{"formula": "Ru (0001), bare", "case": "reaction AlMe2(OiPr) → AlMe(OiPr)* + Me* (AlMe2(OiPr) = isopropoxodimethylaluminium) at a full inhibitor layer of bis(dimethylamino)dimethylsilane (bound by SiMe2(NMe2)2 → SiC6H17N2* + ½ H2; 1.9 per nm²), less one molecule per cell,, 1.57 nm² cell, gas at 10 Pa", "xc": "transition-state theory on rev-vdW-DF2//r2SCAN+rVV10", "remark": "not checked against measurements; from a constrained structure, not a true saddle; the product can fall back, so it assumes a further step that takes 1 s; with estimated vibrations", "log10(r_net / s⁻¹) per site at 150 °C, competing reactions neglected": 0.4, "log10(r_net / s⁻¹) per site at 250 °C, competing reactions neglected": 0.3, "log10(r_net / s⁻¹) per site at 350 °C, competing reactions neglected": 0.1}
{"formula": "SiH₃ surface species on an WSi₂(112) slab (tetragonal, Si-terminated)", "xc": "rev-vdW-DF2", "remark": "some starts fell apart, so it may be short-lived", "shortest Si(adsorbate)–Si(surface) bond length [Å]": 2.35, "length of the Si–H bond in the adsorbed state [Å]": 1.50}
{"formula": "hexagonal TaN", "sg": "P6̄2m, hexagonal", "case": "diffusion of interstitial F, on the way F takes a site of N and pushes that atom out", "xc": "r2SCAN", "remark": "not checked against measurements; a lower path may have been missed", "migration energy for three-dimensional diffusion excluding zero-point energy [eV]": 4.56, "zero-point-corrected energy barrier to three-dimensional migration [eV]": 4.53}
{"formula": "an adlayer of atomic O on Al-terminated Al3Ta(110)", "case": "1.4 nm² cell", "xc": "RPBE//rev-vdW-DF2", "remark": "not checked against measurements; the surface itself rearranges; may be far too high, as forms that rebuild the surface were set aside", "mean energy of formation per adsorbate from O₂(g) at 21.5 per nm² [eV]": -3.61}
{"formula": "decomposition of the SiBr adsorbate to Br and Si adatoms on molybdenum (110)", "xc": "harmonic transition-state theory on rev-vdW-DF2", "remark": "this method missed its lab check on barriers; the saddle is mainly another motion than the bond's breaking", "base-10 logarithm of the forward reaction rate constant in s⁻¹ at 200 °C": 9.6, "base-10 logarithm of the forward reaction rate constant in s⁻¹ at 300 °C": 10.1, "base-10 logarithm of the forward reaction rate constant in s⁻¹ at 400 °C": 10.4, "log10 of the site-normalized backward rate constant in s⁻¹ at unit coverages, 300 °C": 1.4}
{"formula": "gas-phase DEA channel GaH₃(AsH₃) + e⁻ → GaH₃⁻ + AsH₃", "xc": "CCSD(T)//ωB97X-D3(BJ)", "remark": "not checked against measurements", "reaction threshold energy from thermochemistry at 0 K [eV]": 0.06}
{"formula": "N occupying the oxygen site in a-InGaZnO₄", "case": "charge +1, as N bonded to an O, with O bonded to Ga at 1.91 Å, In at 2.22 Å, and N bonded to Zn at 1.96 Å, In at 2.12 Å, In at 2.25 Å, In at 2.61 Å", "xc": "r2SCAN", "remark": "a learned potential made the glass; the holes would rather be in the valence band", "length of the O–N bond [Å]": 1.553, "highest defect-mode frequency in the harmonic, fixed-host approximation [1/cm]": 747, "Bader charge on that O atom [e]": -0.89, "Bader charge on that N atom [e]": -0.93}
{"formula": "zinc-blende BN", "case": "Cl substituting for N (ClN)", "xc": "r2SCAN", "unpaired electron number in the q = +2 state": 0.0, "unpaired electron number in the q = +1 state": 1, "unpaired electron number in the q = 0 state": 0.0, "unpaired electron number in the q = -1 state": 1, "unpaired electron number in the q = -2 state": 0.0, "Cl site-projected magnetic moment inside the PAW augmentation sphere, defect charge +1 [μ_B]": 0.02}